According to r2SCAN, LaAuSi [Pmmm] (on the lattice of LaZnSi) has an electron-phonon coupling constant λ of 0.497 and a 300 K electron mean free path of 6.470 nm.